First-principles data

formula  symmetry  theory  electron λ_mfp (300 K, r2SCAN) [nm]
Cu4AuAl  C2/m  phonons alone in r2SCAN, at 300 K  17.9
GeS4Y5  I4/m  phonons alone in r2SCAN, at 300 K  7.3